DFT results

Crystal, Case, Functional, Remark, Barrier to jump into a neighbouring Ir vacancy [eV]
substitutional niobium on an iridium site in a-Ir45Ta55, mean over sites, PBEsol on r²SCAN geometries, not checked against measurements; a learned potential made the glass; some hops end in hardly any well; only 1 site gave a value; sites were chosen for an easy hop of the host's atom, 0.18